Relaxed structures from a DFT study of Te on P's site at the In core of the 30° Shockley partial in InP (F-43m)

They can include metastable forms and reference structures, such as a clean host or a free molecule. Learned potentials proposed many of the starting structures, and made any amorphous part.

The defect in the dipole's cell (In288P287Te, charge -1), relaxed in r2SCAN:
576
Lattice="22.3452 -20.4671 0.9988 21.172 20.4671 -0.9253 0 0 16.707" pbc="T T T"
P 13.005 9.786 -0.399
In 27.538 7.234 -0.257
P 27.509 9.785 -0.258
In 15.432 10.629 -0.272
In 29.905 10.65 -0.345
P 17.892 6.388 -0.225
P 25.137 6.38 -0.195
In 20.308 7.229 -0.19
P 20.282 9.784 -0.205
In 22.693 10.633 -0.202
P 15.467 13.193 -0.245
P 22.697 13.188 -0.162
In 17.892 14.043 -0.17
In 25.102 14.042 -0.199
In 25.202 3.828 -0.127
P 17.968 16.601 -0.076
P 25.13 16.595 -0.113
In 20.392 17.472 -0.055
In 15.854 0.442 0.037
In 22.928 0.418 0.024
P 13.517 -0.48 0.142
In 29.993 0.542 0.113
In 13.546 -3.032 0.294
In 27.982 -3.006 0.262
P 30.523 -7.24 0.402
P 32.999 -3.799 0.449
In 11.175 -6.562 0.484
In 32.956 -6.382 0.519
P 11.223 -4.048 0.496
P 8.736 -7.279 0.619
In 6.346 -3.001 0.74
In 35.444 -2.929 0.858
P 6.394 -0.44 0.875
In 4.061 0.473 0.994
P 42.968 -0.438 1.099
In 40.577 0.428 1.165
P 4.404 3.007 1.243
P 35.619 -0.392 1.268
In 6.858 3.832 1.306
P 6.919 6.39 1.421
In 35.93 3.896 1.513
P 9.972 -0.636 1.641
P 35.965 6.444 1.553
In 9.359 7.201 1.621
P 11.889 2.922 1.72
P 33.523 3.128 1.686
In 31.145 7.295 1.695
P 31.128 9.838 1.726
In 11.798 10.652 1.679
In 14.299 3.823 1.847
P 14.242 6.381 1.767
P 28.752 6.417 1.833
P 16.652 9.786 1.826
In 26.305 10.636 1.837
In 28.799 3.87 1.916
P 21.52 6.379 1.905
In 16.664 7.227 1.854
In 23.928 7.23 1.894
P 23.9 9.785 1.883
In 19.071 10.634 1.882
P 19.092 13.192 1.92
P 26.302 13.189 1.875
In 21.505 14.047 1.936
P 31.27 -0.458 2.037
P 19.179 2.976 1.957
P 26.415 2.975 1.963
In 21.587 3.825 1.972
P 21.568 16.605 2.029
In 23.978 17.473 2.001
P 24.139 -0.446 2.122
In 12.243 0.413 2.146
In 19.34 0.428 2.136
In 26.521 0.421 2.108
In 21.937 -16.616 2.247
P 16.943 -0.428 2.186
P 19.529 -17.48 2.293
P 22.003 -14.059 2.333
In 24.42 -13.211 2.34
In 21.987 -6.395 2.342
P 21.918 -3.84 2.266
In 17.098 -2.98 2.3
In 24.328 -2.998 2.279
In 33.521 0.668 2.337
In 17.199 -13.188 2.393
P 24.44 -10.651 2.372
P 17.197 -10.636 2.423
In 19.606 -9.793 2.374
In 26.861 -9.812 2.419
P 26.849 -7.251 2.39
P 19.577 -7.238 2.358
In 14.751 -6.402 2.446
P 14.706 -3.848 2.408
P 29.218 -3.849 2.377
In 31.632 -2.974 2.432
In 29.272 -6.412 2.471
In 9.962 -3.098 2.481
P 31.725 -10.689 2.567
In 12.373 -9.812 2.563
P 12.354 -7.265 2.608
P 34.173 -7.24 2.629
In 7.53 -6.429 2.715
In 36.604 -6.405 2.834
P 7.558 -3.881 2.778
In 7.825 0.431 2.807
P 36.667 -3.843 2.929
In 39.115 -3.008 3.02
P 2.978 -0.435 3.101
P 39.374 -0.457 3.232
In 0.592 0.44 3.159
In 36.987 0.377 3.338
P 8.132 2.931 3.377
P 37.098 2.962 3.562
P 10.583 6.308 3.731
In 34.772 7.277 3.659
In 10.59 3.722 3.75
In 32.372 3.995 3.797
P 32.341 6.521 3.787
In 13 7.205 3.84
P 13.009 9.779 3.784
In 29.921 10.667 3.825
In 27.541 7.259 3.923
P 27.518 9.809 3.919
In 15.432 10.633 3.906
P 15.459 13.198 3.934
P 15.523 2.97 3.973
P 30.028 2.976 3.965
In 17.946 3.818 4.03
In 25.202 3.832 4.043
P 17.884 6.375 3.953
P 25.144 6.387 3.98
In 20.301 7.225 3.987
P 20.284 9.783 3.97
In 22.696 10.638 3.975
P 22.714 13.196 4.013
In 17.884 14.041 4.012
In 25.121 14.058 3.977
In 30.112 0.396 4.149
P 22.806 2.974 4.068
P 17.95 16.599 4.114
P 25.19 16.618 4.061
In 20.37 17.467 4.126
P 20.567 -0.438 4.215
P 27.724 -0.448 4.208
In 15.653 0.425 4.237
In 22.953 0.423 4.203
P 23.13 -17.47 4.332
In 25.551 -16.61 4.339
In 18.318 -16.624 4.389
P 25.626 -14.052 4.433
In 20.795 -13.206 4.426
P 23.202 -7.243 4.437
In 18.374 -6.394 4.45
P 18.312 -3.841 4.382
P 25.554 -3.847 4.385
In 20.711 -2.989 4.35
In 27.968 -2.993 4.436
P 13.217 -0.436 4.37
P 18.386 -14.062 4.468
In 28.053 -13.21 4.501
P 20.808 -10.647 4.461
P 28.088 -10.646 4.519
In 15.999 -9.796 4.524
In 23.223 -9.801 4.457
P 15.972 -7.247 4.518
In 25.621 -6.404 4.467
In 13.475 -2.984 4.475
P 13.599 -10.65 4.618
In 30.518 -9.8 4.635
P 30.531 -7.223 4.577
P 32.99 -3.731 4.562
In 11.111 -6.352 4.669
In 32.951 -6.319 4.673
P 11.057 -3.764 4.69
P 8.729 -7.25 4.794
In 6.433 -2.994 4.908
In 35.462 -2.969 5.023
P 6.74 -0.437 5
In 4.298 0.432 5.135
In 33.604 0.659 5.134
P 42.888 -0.44 5.287
In 40.502 0.432 5.362
P 4.443 2.987 5.41
P 35.848 -0.467 5.472
In 6.883 3.818 5.462
P 6.932 6.382 5.584
In 35.956 3.905 5.665
P 35.977 6.451 5.733
P 33.566 3.113 5.848
In 9.365 7.205 5.788
In 11.794 10.67 5.846
P 11.839 2.884 5.926
P 14.231 6.355 5.949
In 31.131 7.314 5.888
P 31.123 9.853 5.906
In 14.269 3.79 6.038
In 28.801 3.848 6.026
P 28.75 6.405 5.997
In 16.654 7.215 6.029
P 16.65 9.777 6.001
In 26.301 10.636 6.015
P 19.184 2.977 6.131
P 26.41 2.977 6.132
In 21.591 3.827 6.147
P 21.52 6.38 6.08
In 23.928 7.229 6.067
P 23.898 9.783 6.059
In 19.07 10.627 6.057
P 19.097 13.186 6.093
P 26.295 13.186 6.058
In 21.51 14.047 6.107
P 31.484 -0.378 6.193
P 21.577 16.605 6.193
In 23.986 17.482 6.158
P 16.959 -0.437 6.284
P 24.141 -0.443 6.308
In 19.348 0.427 6.274
In 26.525 0.424 6.278
In 21.923 -16.611 6.424
P 19.513 -17.477 6.466
P 21.998 -14.054 6.509
In 24.414 -13.197 6.518
P 24.443 -10.639 6.548
P 19.578 -7.235 6.543
In 21.989 -6.393 6.523
P 14.706 -3.856 6.535
P 21.918 -3.838 6.453
P 29.257 -3.812 6.537
In 17.096 -2.987 6.457
In 24.327 -2.994 6.458
In 17.208 -13.184 6.569
P 17.201 -10.632 6.608
In 19.61 -9.79 6.555
In 26.867 -9.798 6.598
P 26.863 -7.234 6.565
In 14.755 -6.408 6.604
In 29.287 -6.379 6.643
In 31.679 -2.909 6.586
In 12.095 0.4 6.565
P 31.727 -10.685 6.739
In 12.372 -9.816 6.698
P 12.356 -7.271 6.696
P 34.162 -7.218 6.786
In 7.524 -6.443 6.904
In 9.925 -3.093 6.918
In 36.598 -6.406 7.02
P 7.527 -3.899 6.999
P 36.653 -3.846 7.125
In 39.094 -2.994 7.206
P 3.01 -0.423 7.187
In 7.681 0.451 7.232
In 0.618 0.441 7.271
P 39.328 -0.441 7.453
In 36.946 0.46 7.578
P 8.087 2.969 7.579
P 9.928 -0.626 7.749
P 37.105 3.014 7.745
In 34.762 7.293 7.831
In 10.56 3.743 7.942
In 32.354 3.935 7.92
P 10.573 6.324 7.908
P 32.348 6.48 7.947
P 13.007 9.786 7.95
In 12.995 7.212 8.012
In 29.903 10.655 8.007
P 15.554 2.974 8.147
P 29.994 3.02 8.122
P 17.892 6.389 8.13
In 27.535 7.24 8.088
P 20.282 9.785 8.149
P 27.508 9.791 8.093
In 15.434 10.629 8.081
P 15.469 13.193 8.106
In 30.165 0.475 8.187
P 22.804 2.972 8.246
In 17.962 3.837 8.202
In 25.205 3.829 8.216
P 25.136 6.382 8.157
In 20.308 7.23 8.164
In 22.693 10.634 8.152
P 22.698 13.189 8.193
In 17.893 14.041 8.182
In 25.102 14.043 8.157
P 25.13 16.596 8.242
P 27.781 -0.427 8.348
P 17.97 16.599 8.275
In 20.393 17.471 8.298
P 20.526 -0.432 8.396
In 15.852 0.442 8.392
In 22.924 0.419 8.377
P 23.136 -17.47 8.496
In 25.56 -16.611 8.496
In 20.696 -2.983 8.527
P 13.516 -0.48 8.496
In 18.337 -16.611 8.572
P 18.393 -14.053 8.647
P 25.63 -14.054 8.598
In 20.802 -13.2 8.606
P 20.817 -10.643 8.638
In 23.231 -9.796 8.635
P 23.213 -7.237 8.614
In 18.36 -6.387 8.628
In 25.631 -6.394 8.64
P 18.291 -3.831 8.561
P 25.572 -3.835 8.556
In 13.546 -3.032 8.648
In 27.988 -2.976 8.588
In 28.06 -13.221 8.667
P 28.09 -10.653 8.692
In 15.985 -9.789 8.7
P 15.953 -7.235 8.698
P 30.528 -7.225 8.749
P 32.977 -3.738 8.737
P 13.573 -10.621 8.795
In 30.517 -9.803 8.808
In 11.175 -6.56 8.837
In 32.949 -6.325 8.844
P 11.223 -4.047 8.849
P 8.735 -7.275 8.972
In 6.347 -3.001 9.094
In 35.424 -2.936 9.197
P 6.393 -0.439 9.229
In 4.061 0.473 9.347
P 42.978 -0.438 9.448
In 40.591 0.431 9.506
P 35.659 -0.399 9.609
P 4.403 3.007 9.597
In 6.858 3.833 9.659
P 6.92 6.391 9.773
In 35.941 3.9 9.853
P 35.971 6.448 9.902
P 9.972 -0.636 9.996
P 33.522 3.164 10.004
In 9.359 7.203 9.973
In 31.141 7.308 10.043
In 11.797 10.659 10.02
P 11.889 2.922 10.073
P 14.242 6.381 10.12
P 31.128 9.849 10.079
In 14.298 3.823 10.201
In 28.803 3.873 10.213
P 28.753 6.421 10.172
In 16.664 7.228 10.208
In 23.928 7.232 10.246
P 16.652 9.787 10.181
P 23.901 9.786 10.237
In 19.071 10.634 10.236
In 26.306 10.636 10.192
P 26.303 13.189 10.229
P 31.293 -0.457 10.289
P 19.18 2.978 10.311
P 26.421 2.98 10.308
In 21.587 3.827 10.323
P 21.521 6.381 10.259
P 19.091 13.193 10.276
In 21.505 14.048 10.29
In 26.544 0.425 10.413
P 21.567 16.605 10.384
In 23.977 17.474 10.356
P 16.943 -0.427 10.541
P 24.157 -0.441 10.463
In 12.242 0.413 10.5
In 19.339 0.429 10.49
In 33.531 0.686 10.535
P 19.531 -17.477 10.643
In 21.939 -16.614 10.599
P 21.926 -3.835 10.62
In 24.337 -2.993 10.628
P 22.005 -14.056 10.685
In 17.204 -13.184 10.744
In 24.422 -13.208 10.693
P 24.443 -10.648 10.725
In 19.61 -9.789 10.727
P 19.581 -7.235 10.711
P 26.854 -7.245 10.741
In 21.992 -6.391 10.694
P 29.228 -3.839 10.709
In 17.099 -2.978 10.654
P 17.201 -10.632 10.776
In 26.865 -9.807 10.771
In 14.752 -6.4 10.8
In 29.278 -6.404 10.818
P 14.707 -3.846 10.762
In 9.961 -3.098 10.835
In 31.644 -2.97 10.761
P 31.726 -10.686 10.917
In 12.374 -9.808 10.915
P 34.172 -7.231 10.949
P 12.355 -7.261 10.961
In 7.531 -6.43 11.07
P 7.558 -3.881 11.132
In 36.603 -6.403 11.183
In 7.824 0.432 11.161
P 36.662 -3.84 11.271
In 39.114 -3.012 11.369
P 2.976 -0.435 11.456
In 0.59 0.44 11.514
P 39.409 -0.463 11.577
In 37.034 0.377 11.671
P 8.131 2.931 11.731
P 37.097 2.964 11.912
In 34.779 7.286 12.006
In 10.59 3.723 12.103
In 32.396 4.021 12.13
P 10.582 6.309 12.083
P 32.345 6.541 12.134
P 13.006 9.784 12.13
In 12.998 7.208 12.191
In 29.922 10.666 12.182
In 30.03 0.509 12.256
P 15.523 2.971 12.327
P 30.028 3.049 12.3
P 17.884 6.376 12.308
P 25.146 6.388 12.332
In 20.301 7.226 12.342
In 27.546 7.252 12.27
P 20.284 9.783 12.325
P 27.52 9.803 12.272
In 15.429 10.635 12.259
In 22.696 10.638 12.329
P 15.455 13.201 12.286
In 25.121 14.057 12.332
P 22.809 2.974 12.418
In 17.947 3.819 12.383
In 25.203 3.835 12.384
P 22.713 13.196 12.367
In 17.881 14.042 12.366
P 25.19 16.617 12.415
P 27.718 -0.447 12.543
In 22.962 0.424 12.544
P 17.945 16.601 12.468
In 20.367 17.467 12.48
P 20.575 -0.436 12.564
In 15.653 0.426 12.591
P 23.128 -17.47 12.686
In 18.321 -16.621 12.74
In 25.55 -16.61 12.692
P 18.316 -3.838 12.735
P 25.567 -3.84 12.738
In 20.715 -2.987 12.702
P 13.217 -0.435 12.723
P 18.389 -14.06 12.82
P 25.625 -14.053 12.786
In 20.798 -13.205 12.779
P 20.811 -10.645 12.814
In 23.225 -9.798 12.809
P 23.205 -7.239 12.79
In 18.377 -6.391 12.802
In 25.624 -6.401 12.817
In 13.475 -2.983 12.828
In 27.987 -2.997 12.769
In 28.053 -13.212 12.853
P 28.087 -10.648 12.871
In 16.004 -9.791 12.876
P 15.974 -7.242 12.871
P 30.53 -7.228 12.927
P 33.002 -3.761 12.899
P 13.602 -10.642 12.97
In 30.517 -9.806 12.985
In 11.111 -6.353 13.023
In 32.963 -6.354 13.009
P 11.057 -3.765 13.044
P 8.73 -7.251 13.149
In 6.433 -2.995 13.262
In 33.815 0.786 13.291
In 35.469 -2.979 13.374
P 6.738 -0.438 13.354
In 4.296 0.431 13.49
P 42.887 -0.44 13.644
In 40.501 0.434 13.724
P 35.918 -0.483 13.816
P 4.441 2.986 13.764
In 6.882 3.817 13.815
P 6.93 6.38 13.937
In 35.976 3.933 14.021
P 35.984 6.471 14.086
In 9.364 7.202 14.141
P 33.578 3.15 14.195
In 31.137 7.306 14.248
In 11.795 10.661 14.199
P 11.839 2.885 14.279
P 14.229 6.358 14.301
P 31.125 9.846 14.262
In 14.268 3.792 14.391
In 28.785 3.852 14.388
P 21.522 6.379 14.433
P 28.752 6.405 14.353
In 16.653 7.217 14.383
In 23.93 7.227 14.421
P 16.648 9.779 14.354
P 23.899 9.781 14.413
In 19.068 10.628 14.411
In 26.304 10.631 14.369
P 19.094 13.187 14.447
P 26.296 13.182 14.412
P 19.186 2.976 14.483
P 26.401 2.984 14.484
In 21.594 3.826 14.499
In 21.508 14.047 14.461
P 21.575 16.605 14.547
In 23.984 17.482 14.512
P 16.962 -0.436 14.637
Te 31.511 -0.373 14.593
In 19.353 0.427 14.625
In 26.519 0.438 14.616
P 24.142 -0.444 14.654
P 19.508 -17.475 14.821
In 21.921 -16.613 14.778
P 21.922 -3.837 14.805
In 17.097 -2.987 14.809
In 24.332 -2.995 14.809
P 21.995 -14.056 14.863
In 17.218 -13.175 14.922
In 24.411 -13.202 14.871
P 24.437 -10.645 14.901
In 19.613 -9.786 14.908
P 19.58 -7.232 14.896
P 26.847 -7.25 14.919
In 21.991 -6.392 14.876
P 14.707 -3.856 14.888
P 29.23 -3.849 14.899
In 12.095 0.4 14.919
P 17.205 -10.625 14.961
In 26.861 -9.812 14.952
In 14.756 -6.408 14.957
In 29.271 -6.42 14.999
In 31.705 -3.203 15
P 31.726 -10.688 15.092
In 12.373 -9.817 15.052
P 12.357 -7.271 15.05
P 34.161 -7.228 15.142
In 7.524 -6.445 15.259
In 9.925 -3.094 15.271
In 36.595 -6.408 15.375
P 7.527 -3.901 15.353
P 36.65 -3.846 15.483
P 3.007 -0.424 15.543
In 39.092 -2.991 15.562
In 0.613 0.439 15.63
In 7.681 0.451 15.586
P 39.317 -0.437 15.814
P 8.087 2.969 15.932
In 36.934 0.47 15.96
P 9.929 -0.627 16.102
P 37.099 3.022 16.106
In 34.759 7.289 16.189
In 10.56 3.743 16.296
In 32.369 3.901 16.309
P 10.572 6.323 16.262
P 32.349 6.454 16.305
In 12.994 7.212 16.367
P 15.554 2.974 16.5
P 29.977 3.051 16.502
P 22.804 2.97 16.6
In 17.963 3.836 16.555
P 27.692 -0.46 16.719
P 20.528 -0.433 16.748
P 23.134 -17.472 16.851
In 18.335 -16.612 16.931
In 25.558 -16.614 16.85
P 18.291 -3.833 16.913
P 25.563 -3.845 16.912
In 20.695 -2.984 16.879
P 18.392 -14.053 17.002
P 25.627 -14.057 16.951
In 20.8 -13.202 16.961
In 28.058 -13.227 17.021
P 28.085 -10.661 17.047
P 20.814 -10.645 16.992
In 23.228 -9.8 16.99
P 23.207 -7.243 16.968
In 18.359 -6.388 16.981
In 25.623 -6.404 16.998
P 13.571 -10.624 17.15
In 15.983 -9.791 17.055
P 15.952 -7.237 17.052
In 30.513 -9.817 17.165
